DFT results

CdBe2Te3 (C222) was studied in SCAN, where its calculated energy gap equals 0.93 eV.